{"formula": "AlSb", "case": "substitutional lithium on the aluminum site (Li(Al))", "xc": "r2SCAN+rVV10", "QTAIM charge of the Li atom with the defect in the -2 charge state [e]": 0.84}